DFT results

Crystal & Symmetry & System & Method & Remark & Result \\
\hline
B11 TiAg & P4/nmm & +1.6% biaxial strain in the (110) plane, other dimensions held & DFT (PBE) & - & average DOS within approximately ±0.2 eV of the Fermi level 0.505 states/eV per atom; mean Fermi velocity ⟨v$_{F}$⟩ 3.610 10⁵ m/s; energy difference ΔE with respect to the unstrained lattice 5.909 meV atom⁻¹; average in-plane stress (tensile positive) 3.109 GPa \\
ZnMnSb2 & P4/nmm & - & AM05 & not the ground state; doubtful & average DOS within approximately ±0.2 eV of the Fermi level 0.736 states/eV per atom \\
Na2KVF6 & Fm-3m & - & RPBE & - & average DOS within approximately ±0.2 eV of the Fermi level 0.752 states/eV per atom; spin polarisation in the vicinity of the Fermi level 100 %; largest on-site spin moment 1.861 μB \\
AuCuSn$_{2}$ & P$\bar{3}$m1 & (10$\bar{1}$0) plane strained biaxially by -1.5% & revPBE+D3(BJ) & - & average DOS within approximately ±0.2 eV of the Fermi level 0.314 states/eV per atom; mean Fermi velocity ⟨v$_{F}$⟩ 11.43 10⁵ m/s; energy difference ΔE with respect to the unstrained lattice 3.083 meV atom⁻¹; average in-plane stress (tensile positive) -1.752 GPa \\
hexagonal Pd$_{2}$Ge & - & - & DFT (PBEsol) & - & average DOS within approximately ±0.2 eV of the Fermi level 0.217 states/eV per atom \\
VMoN$_{2}$ & P$\bar{6}$m2 & lattice parameters set to TiMoN$_{2}$ values & DFT (r2SCAN) & - & average DOS within approximately ±0.2 eV of the Fermi level 0.513 states/eV per atom; mean Fermi velocity ⟨v$_{F}$⟩ 3.951 10⁵ m/s \\
ordered Ta$_{0.25}$Nb$_{0.75}$N & R$\bar{3}$m & - & DFT (PBE) & - & average DOS within approximately ±0.2 eV of the Fermi level 0.442 states/eV per atom \\
Ge$_{5}$As$_{3}$ & P4/mmm & P4/mmm ordered phase, 42% dissimilar pairs & DFT (r2SCAN) & doubtful & average DOS within approximately ±0.2 eV of the Fermi level 0.499 states/eV per atom \\